DFT results

- gaseous CuCl(NH2), name: amidochlorocopper: binary-encounter-Bethe (BEB) theory on Hartree-Fock orbitals with an ωB97M-V threshold (remark: not checked against measurements; its ionization threshold is unsure; Hartree-Fock's electronic state may differ from DFT's) total electron ionization cross section at 10 eV 0.0174 Å², total electron ionization cross section at 12 eV 0.588 Å², total electron ionization cross section at 15 eV 1.57 Å², total electron ionization cross section at 20 eV 3.14 Å², total electron ionization cross section at 30 eV 5.49 Å², total electron ionization cross section at 50 eV 7.74 Å²